Zn4Au4Y2CaSr (space group C2/m, #12) (under biaxial strain of -1.2% in the (001) plane) was studied in r2SCAN, where its elastic strain energy equals 2.047 meV atom⁻¹ and its average in-plane stress (σ<sub>xx</sub> + σ<sub>yy</sub>)/2 (tensile > 0) equals -1.213 GPa.

Within r2SCAN, Pb4SSe2Te (space group P2/m) (+1.6% biaxial strain in the (001) plane, other dimensions held) is found to have an elastic strain energy of 5.144 meV atom⁻¹ and an average in-plane stress (σ<sub>xx</sub> + σ<sub>yy</sub>)/2 (tensile > 0) of 1.657 GPa.

Within r²SCAN+D3(BJ), TiZrHfS6 (space group Cm, #8) (under uniaxial strain of +1.2% in the [010] direction) is found to have an elastic strain energy of 1.333 meV atom⁻¹ and a stress along the uniaxial loading direction (positive for tension) of 1.651 GPa.

Within PET-OMAD-S+D3(BJ) (machine-learned potential), zinc-blende BeTe (+1.5% biaxial strain in the (111) plane) is found to have an elastic strain energy of 4.223 meV atom⁻¹ and an average in-plane stress (σ<sub>xx</sub> + σ<sub>yy</sub>)/2 (tensile > 0) of 2.087 GPa.

A15 V<sub>3</sub>Sn (space group #223) (-1% uniaxial strain along [110]) was studied in PET-MAD-S 1.6 (machine-learned potential), where its elastic strain energy equals 0.638 meV atom⁻¹ and its stress along the uniaxial loading direction (positive for tension) equals -1.310 GPa.

BaV<sub>2</sub>PdO<sub>8</sub> (space group #147) (+2% biaxial strain in the (11-20) plane) was studied in PBEsol, where its elastic strain energy equals 3.255 meV atom⁻¹ and its average in-plane stress (σ<sub>xx</sub> + σ<sub>yy</sub>)/2 (tensile > 0) equals 1.820 GPa.

Within r2SCAN, Li<sub>2</sub>O (space group #136) (-1.2% biaxial strain in the (110) plane) is found to have an elastic strain energy of 1.804 meV atom⁻¹ and an average in-plane stress (σ<sub>xx</sub> + σ<sub>yy</sub>)/2 (tensile > 0) of -2.647 GPa.

Within r²SCAN+rVV10, In<sub>2</sub>Ga<sub>2</sub>PSb<sub>3</sub> (space group #156) (+1.6% uniaxial strain along [0001]) is found to have an elastic strain energy of 2.472 meV atom⁻¹ and a stress along the uniaxial loading direction (positive for tension) of 1.678 GPa.

Within PBEsol, Mg<sub>3</sub>ZnO<sub>4</sub> (space group #123) (-1.5% uniaxial strain along [100]) is found to have an elastic strain energy of 2.109 meV atom⁻¹ and a stress along the uniaxial loading direction (positive for tension) of -4.399 GPa.

InTaO<sub>4</sub> (space group #65) (+4.5% biaxial strain in the (001) plane) was studied in SCAN+rVV10, where its elastic strain energy equals 48.27 meV atom⁻¹ and its average in-plane stress (σ<sub>xx</sub> + σ<sub>yy</sub>)/2 (tensile > 0) equals 13.89 GPa.

Cd<sub>4</sub>HgSSe<sub>4</sub> (space group #160) (+1.6% biaxial strain in the (0001) plane) was studied in SOGGA, where its elastic strain energy equals 3.469 meV atom⁻¹ and its average in-plane stress (σ<sub>xx</sub> + σ<sub>yy</sub>)/2 (tensile > 0) equals 1.377 GPa.

Within r²SCAN+rVV10, Ba<sub>2</sub>Cu<sub>2</sub>Cd<sub>2</sub>S<sub>5</sub> (space group #12) (+2% uniaxial strain along [001], other dimensions held) is found to have an elastic strain energy of 2.157 meV atom⁻¹ and a stress along the uniaxial loading direction (positive for tension) of 1.456 GPa.

Within PBEsol, FrK<sub>4</sub>Br<sub>5</sub> (space group #71) (+2.4% uniaxial strain along [010]) is found to have an elastic strain energy of 1.893 meV atom⁻¹ and a stress along the uniaxial loading direction (positive for tension) of 0.629 GPa.

rhombohedral graphite (C) (space group #166) (+1% uniaxial strain along [11-20]) was studied in GFN1-xTB (tight binding), where its elastic strain energy equals 2.810 meV atom⁻¹ and its stress along the uniaxial loading direction (positive for tension) equals 10.48 GPa.

Within rev-vdW-DF2, TiSnS<sub>4</sub> (space group #164) (+1.5% biaxial strain in the (0001) plane) is found to have an elastic strain energy of 4.362 meV atom⁻¹ and an average in-plane stress (σ<sub>xx</sub> + σ<sub>yy</sub>)/2 (tensile > 0) of 2.216 GPa.

delafossite LaCuO<sub>2</sub> (space group #166) (+3% uniaxial strain along [11-20], other dimensions held) was studied in MS1, where its elastic strain energy equals 6.995 meV atom⁻¹ and its stress along the uniaxial loading direction (positive for tension) equals 4.311 GPa.

Within r2SCAN, InAlPAs (space group #160) (-1% biaxial strain in the (0001) plane) is found to have an elastic strain energy of 2.465 meV atom⁻¹ and an average in-plane stress (σ<sub>xx</sub> + σ<sub>yy</sub>)/2 (tensile > 0) of -1.634 GPa.

Within AM05, NaAgLiSb (space group #186) (+1% biaxial strain in the (0001) plane) is found to have an elastic strain energy of 1.016 meV atom⁻¹ and an average in-plane stress (σ<sub>xx</sub> + σ<sub>yy</sub>)/2 (tensile > 0) of 0.833 GPa.

Within r²SCAN+D3(BJ), HfSe3 (space group P21/m) (-0.75% uniaxial strain along [010]) is found to have an elastic strain energy of 0.613 meV atom⁻¹ and a stress along the uniaxial loading direction (positive for tension) of -1.066 GPa.

Within r2SCAN, SiGe (space group #115) (+2% uniaxial strain along [100]) is found to have an elastic strain energy of 3.953 meV atom⁻¹ and a stress along the uniaxial loading direction (positive for tension) of 3.113 GPa.

Ge<sub>2</sub>SeTe (space group #160) (+1% biaxial strain in the (0001) plane) was studied in r²SCAN+rVV10, where its elastic strain energy equals 1.351 meV atom⁻¹ and its average in-plane stress (σ<sub>xx</sub> + σ<sub>yy</sub>)/2 (tensile > 0) equals 0.846 GPa.

Within rev-vdW-DF2, ZrSnPtS<sub>6</sub> (space group #156) (+1.5% shear strain between [1-100] and [0001]) is found to have an elastic strain energy of 0.192 meV atom⁻¹ and a shear stress of 0.191 GPa.

Cs<sub>2</sub>CoS<sub>2</sub>F (space group #164) (+2.25% uniaxial strain along [0001], other dimensions held) was studied in r²SCAN+rVV10, where its elastic strain energy equals 3.662 meV atom⁻¹ and its stress along the uniaxial loading direction (positive for tension) equals 2.380 GPa.

GeBi2Te4 (space group R-3m) (+1.5% uniaxial strain along [1-100]) was studied in r²SCAN+rVV10, where its elastic strain energy equals 1.327 meV atom⁻¹ and its stress along the uniaxial loading direction (positive for tension) equals 0.882 GPa.

Within MACE-MPA-0 (machine-learned potential), CsPbTlCl<sub>6</sub> (space group #149) (-1% biaxial strain in the (11-20) plane) is found to have an elastic strain energy of 0.358 meV atom⁻¹ and an average in-plane stress (σ<sub>xx</sub> + σ<sub>yy</sub>)/2 (tensile > 0) of -0.129 GPa.

MgPt<sub>2</sub>In (space group #139) (+1.5% biaxial strain in the (001) plane) was studied in SevenNet-l3i5 (machine-learned potential), where its elastic strain energy equals 3.032 meV atom⁻¹ and its average in-plane stress (σ<sub>xx</sub> + σ<sub>yy</sub>)/2 (tensile > 0) equals 1.808 GPa.

Within HSE06, Zr<sub>8</sub>AgAuIn<sub>2</sub> (space group #12) (+2% biaxial strain in the (001) plane) (remark: doubtful) is found to have an elastic strain energy of 6.159 meV atom⁻¹.

ZrTe (space group #129) (+2.4% biaxial strain in the (001) plane, other dimensions held) was studied in LDA, where its elastic strain energy equals 19.37 meV atom⁻¹ and its average in-plane stress (σ<sub>xx</sub> + σ<sub>yy</sub>)/2 (tensile > 0) equals 5.151 GPa.

Within r2SCAN, AlBN<sub>2</sub> (space group #26) (-1% biaxial strain in the (001) plane) is found to have an elastic strain energy of 3.324 meV atom⁻¹ and an average in-plane stress (σ<sub>xx</sub> + σ<sub>yy</sub>)/2 (tensile > 0) of -6.253 GPa.

Ca<sub>2</sub>PF (space group #59) (+3% biaxial strain in the (001) plane) was studied in PBEsol+D3, where its elastic strain energy equals 11.72 meV atom⁻¹ and its average in-plane stress (σ<sub>xx</sub> + σ<sub>yy</sub>)/2 (tensile > 0) equals 2.854 GPa.

Within MACE-MPA-0+D3(BJ) (machine-learned potential), HfPt<sub>3</sub>S<sub>8</sub> (space group #164) (+3% biaxial strain in the (0001) plane) is found to have an elastic strain energy of 20.53 meV atom⁻¹ and an average in-plane stress (σ<sub>xx</sub> + σ<sub>yy</sub>)/2 (tensile > 0) of 5.647 GPa.

Within HSE12s, Sn<sub>3</sub>Si<sub>2</sub> (space group #44) (+1% uniaxial strain along [010]) is found to have an elastic strain energy of 0.892 meV atom⁻¹ and a stress along the uniaxial loading direction (positive for tension) of 1.005 GPa.